formula & symmetry & case & method & remark & result \\
\hline
fivefold-coordinated site on the α-AlF3 (01-12) surface & - & reaction Al* + 3 F* + NH3(g) → Al vacancy + AlF2(NH2)(g) + HF(g) at a top Al atom (originally bonded to 5 F), 1.92 nm² cell & RPBE//r2SCAN+rVV10 & r2SCAN+rVV10 missed its lab check on which materials etch & energy of the overall reaction per atom removed 4.08 eV \\
hydroxylated wurtzite ZnO(0001), with 5.6 bridging OH per nm² & - & O atom (bonded to C, and to Zn of the surface) of intact adsorbed acetic acid, coverage 0.92 per nm² & PBEsol ΔSCF on r2SCAN+rVV10 geometries & not checked against measurements; the slab has an unscreened polarization field; at best metastable, as a reacted form is lower; a bond of the surface opens & ΔBE(O 1s) vs. O bonded to C in AcOH(g) -4.33 eV \\
stack of amorphous HfO2 on monolayer MoS2 & - & interface 2 & HSE06+D3(BJ) & one small model of the interface; this method missed its lab check & valence band offset (VBM of monolayer MoS2 less that of amorphous HfO2) 0.91 eV; conduction band offset (CBM of amorphous HfO2 less that of monolayer MoS2) 2.52 eV \\
CHCHCHCHCHCHCCH(ads) → CHCHCHCHCHCHCC(ads) + H(ads) on the Cu(111) surface & - & - & harmonic transition-state theory on r2SCAN+rVV10//rev-vdW-DF2 & the same calculation in rev-vdW-DF2 missed its lab check on barriers & log10 of the rate constant of the forward reaction in s⁻¹ at 200 °C 0.4; log10 of the rate constant of the forward reaction in s⁻¹ at 300 °C 2.8; log10 of the rate constant of the forward reaction in s⁻¹ at 400 °C 4.4; log10 k_b (s⁻¹ per site, unit coverages) at 300 °C 3.1 \\
LuAuAl & P-62m & r2SCAN structure & PBEsol + Boltzmann transport with a constant mean free path & not checked against measurements & orbital contribution to the transverse MR ratio (3-axis avg., B·λ = 100 T·nm) 1.8 %; orbital contribution to the transverse MR ratio (3-axis avg., B·λ = 1000 T·nm) 40 %; three-axis-averaged longitudinal orbital magnetoresistance at Bλ = 100 T·nm 0.73 %; three-axis-averaged longitudinal orbital magnetoresistance at Bλ = 1000 T·nm 14 % \\
NH2* on O-precovered Ru(0001), 5.9 O nm⁻² & - & 1.02 nm² cell & r2SCAN+rVV10//rev-vdW-DF2 & the same calculation in rev-vdW-DF2 missed its lab check on clean surfaces & ΔE_form (ref. NH3(g) and H2(g)) -0.49 eV; weakening of adsorption relative to the clean surface (positive if weaker) 0.32 eV \\
a single F adatom on Al(111) & - & - & DFT (PBEsol) & not checked against measurements & E_ads (vs. isolated atom, negative = bound) -5.425 eV \\
amorphous indium gallium zinc oxide with an atomic ratio of In:Ga:Zn = 1:3:6 & - & O atom (bonded to 4 Zn; 3.04 Å from the defect) at interstitial H (charge +1; as a hydroxyl; nearest metals Zn at 2.5 Å, In at 2.5 Å, Zn at 2.8 Å, In at 2.8 Å and Zn at 2.8 Å) & HSE06 on r2SCAN geometries & such values missed their lab check; a learned potential made the glass & NQCC C_Q for ¹⁷O 1.98 MHz \\
Mo & Im-3m & free-standing 0.73 nm thick (111) film, 8 atomic layers, with 5.8 H atoms/nm² adsorbed in an ordered layer on the top face & RPBE on rescaled r2SCAN geometries & not checked against measurements & adsorption energy per H atom relative to ½ H2 (negative = bound, no ZPE) -0.63 eV \\
planar-constrained hexagonal h-GaN with 33.3% of the cations replaced by Zn and 16.7% by Ta & - & stress-free, one quasi-random Ga24Zn16Ta8N48 cell & DFT (PBEsol) & not checked against measurements & energy relative to the wurtzite phase 195.5 meV per formula unit \\
gaseous WCp(CO)2⁻ & - & triplet, anion of: dicarbonyl(cyclopentadienyl)tungsten & ωB97X-D3(BJ) & a ground state's spin is unsure & Hirshfeld charge q(W) 0.04 e; Cp ligand charge (Hirshfeld) -0.32 e; minimum Hirshfeld fragment charge of one carbonyl ligand -0.37 e; most positive Hirshfeld charge on a single CO ligand -0.35 e; Hirshfeld ρ_s(W) 1.23; integrated spin density on the cyclopentadienyl moiety (Hirshfeld partitioning) 0.15 \\
CH3CH2CHC adsorbate on a Ni/Si-terminated NiSi(010) slab (bulk axes b < a < c) & - & - & rev-vdW-DF2 & - & minimum adsorbate–surface C–Si distance 1.89 Å; minimum adsorbate–surface C–Ni distance 2.19 Å; longest carbon-carbon bond length in the adsorbate 1.53 Å \\
otherwise H-covered Si(001)-2×1 & - & band of the antisymmetric deformation of SiH3 bonded to Ge (2 modes per cell) at the reacting site after the step SiH4(g) → SiH3* + H* (at the two atoms of one dimer (bare Ge and bare Ge)), 2.4 nm² cell & DFT (PBEsol) & not checked against measurements; the product may have lower forms; rough, from few k-points & IR band intensity per simulation cell (sum over both field directions parallel to the surface) 130 km/mol \\
a-Ga2O3 & - & O atom (bonded to 3 Ga at 1.86 to 1.91 Å) (the higher in coupling of 2 such), defect-free, quenched sample 2 & LAK on r2SCAN geometries & such values missed their lab check; a learned potential made the glass & NQCC C_Q for ¹⁷O 5.63 MHz \\
vacancy of Se in unsupported monolayer GeSe in the puckered phase & - & - & r2SCAN+rVV10 with spin–orbit coupling & an unsure charge correction; such values missed their lab check & (+/2+) charge transition level above the VBM -0.53 eV; (+/2+) charge transition level below the CBM 2.10 eV; vacuum-aligned ε(+2/+1) -5.50 eV; (2-/-) charge transition level above the VBM 1.41 eV; (2-/-) charge transition level below the CBM 0.16 eV; vacuum-aligned ε(-1/-2) -3.56 eV \\
Cl atom elimination from WFCl upon gas-phase electron capture to leave the WF⁻ anion & - & - & CCSD(T)//ωB97X-D3(BJ) & not checked against measurements; a ground state's spin is unsure & E_th (thermochemical, 0 K) 3.48 eV \\
gaseous RhS2⁺ & - & triplet, rearranged, cation of: rhodium disulfide & ωB97X-D3(BJ) & a ground state's spin is unsure & E_ZPE 0.085 eV \\
reaction Ti(C6H6)2* → Ti(cyclo[CCHCHCHCHCH])(C6H6)* + H* on Si-terminated C54-TiSi2(111) precovered with 15.4 Si per nm² & - & 1.82 nm² cell & optB88-vdW//rev-vdW-DF2 & the same calculation in rev-vdW-DF2 missed its lab check on clean surfaces' barriers; the barrier may be too high, as the path starts above the reactants' lowest state; the layer is metastable; the barrier may be too low, as DFT didn't follow the whole path & transition-state energy referenced to the vapor-phase reactant -0.72 eV \\
quartz (SiO2) & P3_221 & B–vacancy complex (B_{Si}–V_{O}), net spin 0 μB at charge +1 and 1 μB at charge 0, in a metastable form at charge +1 & HISS & the carrier changes its orbital on the way; such barriers missed their lab check, and real ones can be far lower & activation barrier for capture of an electron at charge +1, Marcus model 0.33 eV; classical barrier to hole trapping by the defect in charge state 0, from configuration-coordinate curves 0.75 eV; Marcus barrier for hole capture in charge state 0 0.25 eV \\
the gas-phase dissociative ionization e⁻ + Ta(O)H2 → TaH2⁺ + O + 2 e⁻ & - & - & ωB97M-V//ωB97X-D3(BJ) & not checked against measurements & E_th (thermochemical, 0 K) 15.75 eV \\
bare W(110) & - & reaction Si2Cl6 → Si2Cl5* + Cl* at a full inhibitor layer of (dimethylamino)trimethylsilane (bound by SiMe3(NMe2) → SiC5H14N* + ½ H2; 2.0 per nm²), 1.48 nm² cell & r2SCAN+rVV10 & not checked against measurements; other bonds change too; the inhibitors move aside, over an unknown barrier & reaction energy from the separated reactants to the adsorbed products -3.57 eV \\
amorphous indium-zinc oxide (1:1 In:Zn) & - & O atom (bonded to 2 In and 2 Zn; 2.94 Å from the defect) at an O vacancy holding one H (charge +1; as H on metal; the missing O was bonded to 3 In and 1 Zn; nearest metals Zn at 1.9 Å, In at 2.2 Å, In at 2.6 Å, In at 2.7 Å and Zn at 2.7 Å) & LAK on r2SCAN geometries & such values missed their lab check; a learned potential made the glass; the sign means little, as η is near 1 & NQCC C_Q for ¹⁷O 1.41 MHz \\
amorphous In-Ga-Zn oxide (In:Ga:Zn = 1:1:4) & - & O atom (bonded to 4 Zn; 3.11 Å from the defect) at an O vacancy (charge 0; the missing O was bonded to 1 Ga and 3 Zn; nearest metals Zn at 1.5 Å, Ga at 1.6 Å, Zn at 2.2 Å, Zn at 2.6 Å and Zn at 2.8 Å) & HSE06 on r2SCAN geometries & such values missed their lab check; a learned potential made the glass; includes a lasting rearrangement of the glass & NQCC C_Q for ¹⁷O 2.88 MHz \\
gaseous ReCp(CO)2(PMe3) & - & - & ωB97M-V//PBE0-D3(BJ) & - & ground-state spin multiplicity, M = 2S + 1 1 \\
Al0.75Sc0.25N with 16.7% cation-site La doping in the layered-hexagonal (h-BN-type) phase, layers held planar & - & clamped to the wurtzite phase's (0001) plane at +2% biaxial strain, one quasi-random Al28Sc12La8N48 cell & r2SCAN+rVV10 & the same calculation in HSE06 missed its lab check & calculated band gap (counting any defect levels) 1.64 eV \\
isolated neutral Ne–Ru atom pair & - & lowest electronic state found, the interaction energy over the bare nuclei's repulsion & scalar-relativistic r2SCAN & not checked against measurements & interatomic screening function at 1.1 Å separation 0.00775; interatomic screening function at 1.2 Å separation 0.00547; interatomic screening function at 1.3 Å separation 0.00385; interatomic screening function at 1.4 Å separation 0.00272; interatomic screening function at 1.5 Å separation 0.00190; interatomic screening function at 1.6 Å separation 0.00135 \\
GaN & P63mc & As on N's site at the threading mixed (a+c) dislocation, Burgers vector 1/3⟨11-23⟩, line along [0001], glide plane (1-100), lowest core structure found, one defect per 10.4 Å of line & r2SCAN meta-GGA & not checked against measurements & +2/+1 charge-state transition energy at the dislocation core, referenced to the bulk valence band edge 0.72 eV; +1/0 charge-state transition energy at the dislocation core, referenced to the bulk valence band edge 0.88 eV; charge transition level ε(+1/0) in the bulk, relative to the VBM 0.07 eV \\
amorphous Al2O3 on amorphous InGaZnO4 & - & Ga atom (bonded to 4 O at 1.86 to 1.93 Å and 1 F at 1.91 Å; bonded to the added F; 0.8 Å into the amorphous InGaZnO4 from the interface) at an O vacancy with added F (charge +1; 2.3 Å into the amorphous InGaZnO4 from the interface) in a stack & HSE06 ΔSCF & atoms' shifts narrowly missed their lab check; one small model of the interface & change in the same atom's Ga 2p binding energy on introducing the defect 0.74 eV \\
the gas-phase reaction HfF(OMe)3 → Hf(OMe)3 + F & - & - & r2SCAN-D4//PBE0-D3(BJ) & not checked against measurements & BDE at 298 K 656.7 kJ mol⁻¹ \\
sulfur at the coincidence-lattice interface between the (001) faces of Mo and TiN & - & one solute atom per 0.79 nm², matched at 8:9 surface cells, rotated by 45°, TiN strained by -0.7% and -0.7% & r2SCAN meta-GGA & not checked against measurements; an idealized interface, with no sites tried inside the TiN & E_seg at the most favorable segregation site, relative to a substitutional site in bulk Mo (negative if bound) -2.79 eV \\
Si4O5N2 (amorphous) & - & reaction Si-N + NH3 → Si-NH2 + H-N of one molecule with one Si-N bond, mean over 3 typical bonds & rev-vdW-DF2 on r2SCAN+rVV10 geometries & barely checked against measurements; a learned potential made the glass; probably about 0.2 eV too low, to judge by coupled cluster on molecules; at some sites the attacked bond doesn't fully break; at some sites a higher saddle may lie on the way & energy of the transition state with respect to the separated reactants (free molecule and glass) 2.21 eV \\
reaction NiCp2* → Ni(cyclo[CCHCHCHCH])(Cp)* + H* on Si-terminated NiSi2(111) & - & - & rev-vdW-DF2 & - & d(C–H) at the transition state for the bond being cleaved 1.56 Å; rigid-slab imaginary frequency at the first-order saddle point, given as a positive number 727 cm^-1; q_Bader(ads) at the TS -0.47 e; zero-point energy correction to the forward activation energy -0.21 eV \\